Simulation summary

amorphous Si3N4 with 4.3 NH2 and 4.3 NH per 100 Å² of surface, reaction N-H* + MoCl5 → N-MoCl4* + HCl at a full inhibitor layer of methanesulfonic acid (bound by MeSO3H + NH2* → CH3SO3* + NH3; 3.4 per nm²), less one molecule per cell,, 1.16 nm² cell, gas at 10 Pa by transition-state theory on r2SCAN+rVV10 (remark: not checked against measurements; its edge-sharing tetrahedra may be unusually reactive; one patch of a glass that a learned potential made; the slab has a lower form; with estimated vibrations) → log10 of the net rate per site in s⁻¹, ignoring competing reactions (250 °C) -1.2, log10 of the net rate per site in s⁻¹, ignoring competing reactions (400 °C) -0.6, log10 of the net rate per site in s⁻¹, ignoring competing reactions (550 °C) -0.2
amorphous Si2N2O substrate exposing 1.7 NH2, 3.4 OH and 3.4 NH sites per square nanometer, reaction O-H* + SiCl4 → O-SiCl3* + HCl, 1.18 nm² cell, gas at 10 Pa by transition-state theory on rev-vdW-DF2//r2SCAN+rVV10 (remark: this method missed its lab check on sticking probabilities; its edge-sharing tetrahedra may be unusually reactive; one patch of a glass that a learned potential made; the slab has a lower form; with estimated vibrations) → log10 of the net rate per site in s⁻¹, ignoring competing reactions (150 °C) -2.7, log10 of the net rate per site in s⁻¹, ignoring competing reactions (250 °C) -2.3, log10 of the net rate per site in s⁻¹, ignoring competing reactions (350 °C) -2.0, log10 of the net rate per site in s⁻¹, ignoring competing reactions (450 °C) -1.7
amorphous SiO2 surface with an OH density of 4.1 nm⁻², reaction [C2H3O2]* + MoOF4 → F* + [C2H3O2]MoOF3 at a full inhibitor layer of acetic acid (bound by AcOH + OH* → C2H3O2* + H2O; 3.4 per nm²), less one molecule per cell,, 1.45 nm² cell, gas at 10 Pa by transition-state theory on HSE06-D3(BJ)//r2SCAN+rVV10 (remark: not checked against measurements; from a constrained structure, not a true saddle; one patch of a glass that a learned potential made; the slab has a lower form; with estimated vibrations) → log10 of the net rate per site in s⁻¹, ignoring competing reactions (250 °C) 1.5, log10 of the net rate per site in s⁻¹, ignoring competing reactions (400 °C) 1.0, log10 of the net rate per site in s⁻¹, ignoring competing reactions (550 °C) 0.7
bare ruthenium(0001), reaction RuO4 → RuO3* + O* at a full inhibitor layer of isopropanol (bound by iPrOH → C3H7O* + ½ H2; 3.8 per nm²), less one molecule per cell,, 1.57 nm² cell, gas at 10 Pa by transition-state theory on r2SCAN+rVV10 (remark: not checked against measurements; an unconfirmed saddle; with estimated vibrations) → log10 of the net rate per site in s⁻¹, ignoring competing reactions (150 °C) 4.3, log10 of the net rate per site in s⁻¹, ignoring competing reactions (250 °C) 4.3, log10 of the net rate per site in s⁻¹, ignoring competing reactions (350 °C) 4.2
Cu2O(100) with 5.6 bridging OH per nm² (a model of copper's native oxide), reaction HfCl4 → HfCl3* + Cl* at a full inhibitor layer of 3-hexyne (bound by hexyne + H* → C6H11*; 2.8 per nm²), less one molecule per cell,, 1.43 nm² cell, gas at 10 Pa by transition-state theory on HSE06-D3(BJ)//r2SCAN+rVV10 (remark: not checked against measurements; from a constrained structure, not a true saddle; the product can fall back, so it assumes a further step that takes 1 s; with estimated vibrations) → log10 of the net rate per site in s⁻¹, ignoring competing reactions (150 °C) 4.2, log10 of the net rate per site in s⁻¹, ignoring competing reactions (250 °C) 4.1, log10 of the net rate per site in s⁻¹, ignoring competing reactions (350 °C) 2.3
bare tungsten(110), reaction Mo(CO)6 → Mo(CO)5* + CO* at a full inhibitor layer of thiophene (bound by thiophene → C4H4S*; 2.7 per nm²), less one molecule per cell,, 1.48 nm² cell, gas at 10 Pa by transition-state theory on rev-vdW-DF2//r2SCAN+rVV10 (remark: not checked against measurements; an upper limit; other bonds change too; with estimated vibrations) → log10 of the net rate per site in s⁻¹, ignoring competing reactions (150 °C) 4.2, log10 of the net rate per site in s⁻¹, ignoring competing reactions (250 °C) 4.2, log10 of the net rate per site in s⁻¹, ignoring competing reactions (350 °C) 4.1
amorphous TiO2 surface with an OH density of 4.1 nm⁻², reaction [C4H9O3P]H* + MoCl5 → [C4H9O3P]MoCl4* + HCl at a full inhibitor layer of butylphosphonic acid (bound by BuPO3H2 + OH* → PC4H10O3* + H2O; 3.4 per nm²), 1.46 nm² cell, gas at 10 Pa by transition-state theory on HSE06-D3(BJ)//r2SCAN+rVV10 (remark: not checked against measurements; from a constrained structure, not a true saddle; one patch of a glass that a learned potential made; the products lie above the transition state; with estimated vibrations) → log10 of the net rate per site in s⁻¹, ignoring competing reactions (250 °C) -0.2, log10 of the net rate per site in s⁻¹, ignoring competing reactions (400 °C) 0.0, log10 of the net rate per site in s⁻¹, ignoring competing reactions (550 °C) -0.1
amorphous HfO2 surface with an OH density of 6.7 nm⁻², reaction HfCl4 → HfCl3* + Cl* at a full inhibitor layer of trimethoxy(propyl)silane (bound by Si(nPr)(OMe)3 + H* → SiC5H13O2* + CH4O; 2.5 per nm²), 1.19 nm² cell, gas at 10 Pa by transition-state theory on rev-vdW-DF2//r2SCAN+rVV10 (remark: not checked against measurements; from a constrained structure, not a true saddle; in the adsorbed product the ligand only bridges to the surface; one patch of a glass that a learned potential made; the product can fall back, so it assumes a further step that takes 1 s; the top may be a constrained point on the way into the layer; with estimated vibrations) → log10 of the net rate per site in s⁻¹, ignoring competing reactions (150 °C) -2.8, log10 of the net rate per site in s⁻¹, ignoring competing reactions (250 °C) -4.8, log10 of the net rate per site in s⁻¹, ignoring competing reactions (350 °C) -6.2
bare copper(111), reaction RuO4 → RuO3* + O* at a full inhibitor layer of 1,2,4-triazole (bound by triazole → C2H2N3* + ½ H2; 5.4 per nm²), less one molecule per cell,, 1.48 nm² cell, gas at 10 Pa by transition-state theory on optB88-vdW//r2SCAN+rVV10 (remark: not checked against measurements; an unconfirmed saddle; the inhibitors move aside, over an unknown barrier; the product can fall back, so it assumes a further step that takes 1 s; with estimated vibrations) → log10 of the net rate per site in s⁻¹, ignoring competing reactions (150 °C) -9.7, log10 of the net rate per site in s⁻¹, ignoring competing reactions (250 °C) -7.7, log10 of the net rate per site in s⁻¹, ignoring competing reactions (350 °C) -6.3
amorphous Al2O3 surface with an OH density of 7.2 nm⁻², reaction Si(nPr)Cl3 → SiC3H7Cl2* + Cl* (Si(nPr)Cl3 = trichloro(propyl)silane), 1.11 nm² cell, gas at 10 Pa by transition-state theory on r2SCAN+rVV10 (remark: this method missed its lab check on sticking probabilities; includes a surface proton's move; one patch of a glass that a learned potential made; other bonds change too; the product can fall back, so it assumes a further step that takes 1 s; the slab has a lower form; with estimated vibrations) → log10 of the net rate per site in s⁻¹, ignoring competing reactions (150 °C) 1.8, log10 of the net rate per site in s⁻¹, ignoring competing reactions (250 °C) -0.2, log10 of the net rate per site in s⁻¹, ignoring competing reactions (350 °C) -2.6, log10 of the net rate per site in s⁻¹, ignoring competing reactions (450 °C) -4.3
bare molybdenum(110), reaction MoO2(acac)2 → C10H13MoO6* + H* (by C-H scission; MoO2(acac)2 = bis(acetylacetonato)dioxomolybdenum) at a full inhibitor layer of butanethiol (bound by BuSH → C4H9S* + ½ H2; 5.9 per nm²), 1.54 nm² cell, gas at 10 Pa by transition-state theory on r2SCAN+rVV10 (remark: not checked against measurements; from a constrained structure, not a true saddle; the final products' energy is unknown; the inhibitors move aside, over an unknown barrier; with estimated vibrations) → log10 of the net rate per site in s⁻¹, ignoring competing reactions (150 °C) -52.3, log10 of the net rate per site in s⁻¹, ignoring competing reactions (250 °C) -43.3, log10 of the net rate per site in s⁻¹, ignoring competing reactions (350 °C) -37.2
amorphous WO3, OH coverage 4.1 nm⁻² (native WOx model), reaction Hf(MeCp)2Me(OMe) → Hf(MeCp)2(OMe)* + Me* (Hf(MeCp)2Me(OMe) = methoxo(methyl)bis(methylcyclopentadienyl)hafnium), 1.46 nm² cell, gas at 10 Pa by transition-state theory on HSE06-D3(BJ)//r2SCAN+rVV10 (remark: r2SCAN+rVV10 missed its lab check on sticking probabilities; a lower path may exist; one patch of a glass that a learned potential made; with estimated vibrations) → log10 of the net rate per site in s⁻¹, ignoring competing reactions (150 °C) -4.6, log10 of the net rate per site in s⁻¹, ignoring competing reactions (250 °C) -4.5, log10 of the net rate per site in s⁻¹, ignoring competing reactions (350 °C) -4.5, log10 of the net rate per site in s⁻¹, ignoring competing reactions (450 °C) -4.6
amorphous Ta2O5 surface with an OH density of 4.7 nm⁻², reaction O-H* + Ru(EtCp)(dmpd) → O-Ru(dmpd)* + EtCpH (Ru(EtCp)(dmpd) = (2,4-dimethylpentadienyl)(ethylcyclopentadienyl)ruthenium), 1.27 nm² cell, gas at 10 Pa by transition-state theory on optB88-vdW//r2SCAN+rVV10 (remark: r2SCAN+rVV10 missed its lab check on sticking probabilities; one patch of a glass that a learned potential made; the product can fall back, so it assumes a further step that takes 1 s; the saddle may be that of another motion; the slab has a lower form; with estimated vibrations) → log10 of the net rate per site in s⁻¹, ignoring competing reactions (150 °C) -4.9, log10 of the net rate per site in s⁻¹, ignoring competing reactions (250 °C) -4.3, log10 of the net rate per site in s⁻¹, ignoring competing reactions (350 °C) -5.7, log10 of the net rate per site in s⁻¹, ignoring competing reactions (450 °C) -6.7
hydroxylated (-111) surface of monoclinic ZrO2, with 4.5 bridging OH groups per nm², reaction O-[C4H12NSi]* + MoO2Cl2 → O-MoOCl2(O[C4H12NSi])* at a full inhibitor layer of bis(dimethylamino)dimethylsilane (bound by SiMe2(NMe2)2 + H* → SiC4H12N* + C2H7N; 2.3 per nm²), less one molecule per cell,, 1.33 nm² cell, gas at 10 Pa by transition-state theory on optB88-vdW//r2SCAN+rVV10 (remark: not checked against measurements; other bonds change too; the product can fall back, so it assumes a further step that takes 1 s; with estimated vibrations) → log10 of the net rate per site in s⁻¹, ignoring competing reactions (250 °C) -18.3, log10 of the net rate per site in s⁻¹, ignoring competing reactions (400 °C) -14.2, log10 of the net rate per site in s⁻¹, ignoring competing reactions (550 °C) -11.7
bare platinum(111), reaction [C5H14NSi]* + HfCl4 → Cl* + [C5H14NSi]HfCl3* at a full inhibitor layer of (dimethylamino)trimethylsilane (bound by SiMe3(NMe2) → SiC5H14N* + ½ H2; 1.8 per nm²), 1.67 nm² cell, gas at 10 Pa by transition-state theory on optB88-vdW//r2SCAN+rVV10 (remark: not checked against measurements; from a constrained structure, not a true saddle; the product can fall back, so it assumes a further step that takes 1 s; the top may be a constrained point on the way into the layer; with estimated vibrations) → log10 of the net rate per site in s⁻¹, ignoring competing reactions (150 °C) -4.6, log10 of the net rate per site in s⁻¹, ignoring competing reactions (250 °C) -6.1, log10 of the net rate per site in s⁻¹, ignoring competing reactions (350 °C) -7.1
bare cobalt(0001), reaction C6H6N* + H2O → aniline + OH* at a full inhibitor layer of aniline (bound by aniline → C6H6N* + ½ H2; 2.0 per nm²), 1.47 nm² cell, gas at 10 Pa by transition-state theory on r2SCAN+rVV10 (remark: this method missed its lab check on layers' densities and losses; an unconfirmed saddle; includes a rearrangement of the surface; the loss may only thin the layer; the reference surface isn't in its lowest form; the saddle covers only part of the step; the top comes before the co-reactant splits; with estimated vibrations) → log10 of the net rate per site in s⁻¹, ignoring competing reactions (150 °C) 1.5, log10 of the net rate per site in s⁻¹, ignoring competing reactions (250 °C) 2.6, log10 of the net rate per site in s⁻¹, ignoring competing reactions (350 °C) 3.3, log10 of the net rate per site in s⁻¹, ignoring competing reactions (450 °C) 3.7
clean (100)-oriented TiN surface, reaction [C4H12NSi]* + Mo(NMe2)4 → NMe2* + [C4H12NSi]Mo(NMe2)3* (Mo(NMe2)4 = tetrakis(dimethylamido)molybdenum) at a full inhibitor layer of bis(dimethylamino)dimethylsilane (bound by SiMe2(NMe2)2 → SiC4H12N* + C2H6N*; 1.1 per nm²), 1.78 nm² cell, gas at 10 Pa by transition-state theory on optB88-vdW//r2SCAN+rVV10 (remark: not checked against measurements; a higher saddle may lie on the way; from a constrained structure, not a true saddle; its electronic state is in doubt; with estimated vibrations) → log10 of the net rate per site in s⁻¹, ignoring competing reactions (150 °C) -46.8, log10 of the net rate per site in s⁻¹, ignoring competing reactions (250 °C) -39.1, log10 of the net rate per site in s⁻¹, ignoring competing reactions (350 °C) -33.9
Si0.5Ge0.5(100)-(2×1), with one Cl on each dimer atom, reaction AsH3 → AsH2* + H*, 1.22 nm² cell, gas at 10 Pa by transition-state theory on HSE06-D3(BJ)//r2SCAN+rVV10 (remark: r2SCAN+rVV10 missed its lab check on sticking probabilities; one random arrangement of the alloy; the product can fall back, so it assumes a further step that takes 1 s; with estimated vibrations) → log10 of the net rate per site in s⁻¹, ignoring competing reactions (150 °C) -15.2, log10 of the net rate per site in s⁻¹, ignoring competing reactions (250 °C) -13.8, log10 of the net rate per site in s⁻¹, ignoring competing reactions (350 °C) -13.6, log10 of the net rate per site in s⁻¹, ignoring competing reactions (450 °C) -13.5
(3 NH2 + 1 NH3) per 4 top Al atoms on AlN(0001), reaction Ru(tmm)(CO)3 → Ru(tmm)(CO)2* + CO (Ru(tmm)(CO)3 = tricarbonyl(trimethylenemethane)ruthenium), 1.00 nm² cell, gas at 10 Pa by transition-state theory on HSE06-D3(BJ)//r2SCAN+rVV10 (remark: r2SCAN+rVV10 missed its lab check on sticking probabilities; the polar slab has an unscreened field; the saddle may be that of another motion) → log10 of the net rate per site in s⁻¹, ignoring competing reactions (150 °C) -16.8, log10 of the net rate per site in s⁻¹, ignoring competing reactions (250 °C) -13.6, log10 of the net rate per site in s⁻¹, ignoring competing reactions (350 °C) -11.3, log10 of the net rate per site in s⁻¹, ignoring competing reactions (450 °C) -9.7